With r²SCAN on HSE06 geometries, we obtain for Al_Zr–V_O in ordered Hf0.5Zr0.5O2 in No. 7 (polar orthorhombic phase, Hf and Zr in alternate (001) planes, charge +2, spin 1/2, on the O site with 2 Hf and 2 Zr at a mean 2.19 Å, about C1 symmetry, nucleus: O with 2 Zr at 2.04 to 2.29 Å and 1 Hf at 2.07 Å, 2.61 Å from the atom with the most spin) a nuclear quadrupole coupling constant of ¹⁷O of 1.63 MHz and a spin-up minus spin-down electron count in the atom's Voronoi cell of 0.079 electrons.